ωB97M(2)//PBE0-D3(BJ) predicts that the gas-phase reaction Mo(NtBu)2(NMe2)2 + HF → Mo(NtBu)2F(NMe2) + HNMe2 (remark: not checked against measurements; the reactants first form a complex; the barrier from the reactants' complex may be much higher) has a single-step enthalpy of the transition state relative to separated reactants at 298 K of -27.3 kJ/mol. PBE0-D3(BJ) gives the gas-phase reaction WO2F2 + SiH4 → WO2HF + SiH3F (remark: not checked against measurements) a single-step enthalpy of the transition state relative to separated reactants at 298 K of 61.9 kJ/mol and a ΔS‡ (298 K, 1 bar), one step, relative to separated reactants of -138 J/(mol K).